Simulation summary

Crystal	Space group	Functional	Remark	Alloy formation enthalpy from the Pnnm parent compounds FeTe2 and FeS2 [meV per atom]
monoclinic Fe2Te3S	Pm, No. 6	GGA-PBE	doubtful: it includes the strain energy of another functional's geometry	86.40